Computed values

thermal-mode ALD Rh on Rh(111) (precursor: RhCl3, co-reactant: CH3CH(CH3)OH), doses: 10 Pa for 2 s then 100 Pa for 10 s, with 5 s purges / a mean-field microkinetic model on optB88-vdW//rev-vdW-DF2 (worse than guessing on published processes) (remark: this model missed its lab check; no growth of Rh; that may be false, as this functional puts deposition too far uphill) / net Rh GPC at 100 °C: 0.00 atoms/nm² / net Rh GPC at 200 °C: 0.020 atoms/nm²